Calculated properties

When the (11-20) surface plane of PdZnF6 (R-3) (5.0 Å thick layer) is calculated with r2SCAN meta-GGA, the mean nearest-neighbour (NN) spacing is 1.911 angstrom, the height difference between the highest and lowest nuclei in the film is 4.257 angstrom and the minimum interatomic distance is 1.866 angstrom.

When bismuth-site germanium in sodium bismuthide (P-3c1) (1/6 substitution) is calculated with r2SCAN+D3(BJ)-ATM (remark: doubtful: differences from other cells or methods may come from unequal k-meshes, smearings or other settings), the max. atomic spin moment ms is 0.378 μB.

When HfNb2Sn (P21/m) is calculated with r2SCAN meta-GGA, the density of states N(E) averaged over approximately EF ± 0.2 eV is 0.790 states/eV per atom.

When a sheet of HfPt2S3Se3 (Cm) (layer count 1) is calculated with r2SCAN+rVV10 (remark: doubtful: it includes the strain energy of another functional's geometry), the formation enthalpy is -0.75 eV per atom.

When the (100) surface plane of Nb2Rh5Pt5 (C2/m) (5.2 Å thick layer) is calculated with HSE06 hybrid DFT, the density of states N(E) averaged over approximately EF ± 0.2 eV is 0.621 states/eV per atom.

When neutral hydrogen in an interstitial position in In2Ga2P3As (R3m) (48-atom cell, chemical potentials of the pure elements) is calculated with PET-OMat-S (machine-learned potential), the formation enthalpy is 0.84 eV.

We ran r2SCAN+D3(BJ) on YNbO4 (P2/c) and found that its formation enthalpy is -3.50 eV per atom.

We ran DFT (PBEsol) on V2CoNi2Si4 (I4mm) and found that its bulk modulus B0 is 181 GPa.

We ran r2SCAN+D3(BJ)-ATM+SOC on K5LiSb2 (R-3m) and found that its theoretical electronic band gap is 0.92 eV.

When Co2Cu2Al (R-3m) is calculated with DFT (PBEsol), the bulk modulus B0 is 188 GPa.

We ran DFT-LDA on Co3NiSi8 (C2/m) and found that its density of states N(E) averaged over approximately EF ± 0.4 eV is 0.281 states/eV per atom.

When Ca5Mg3C16 (Fmmm) is calculated with HSE06 hybrid DFT (remark: doubtful: the cell and its end members may not have kept one structure), the E_mix (ref. MgC2 and CaC2, both P42/mnm) is 16.35 meV per atom.